Task: estimate the PET-MAD-S 1.6 (machine-learned potential) result for ordered Mg₀.₅Cd₀.₂₅Zn₀.₂₅Se (Pm, monoclinic) (+1% [100] uniaxial strain).
Answer: lowest optical phonon at the zone centre (negative if imaginary) 46.58 cm⁻¹

Task: estimate the DFT-LDA result for ordered Cd₀.₅Zn₀.₅Te (P3m1, trigonal).
Answer: lowest optical phonon at the zone centre (negative if imaginary) 33.47 cm⁻¹

Q: What does CHGNet 0.3.0 (machine-learned potential) give for LiBi (P4/mmm) (at 1 GPa)?
A: The lowest optical phonon at the zone centre (negative if imaginary) is 79.45 cm⁻¹.

Q: What does EAM (force field) give for TaCoCu (Imma)?
A: The lowest optical phonon at the zone centre (negative if imaginary) is 62.17 cm⁻¹.